r²SCAN gives ordered Ba0.25Sr0.75ZrSe3(1 0 -2) in #6 (remark: may be polar) a γ_surf of 0.49 J/m^2.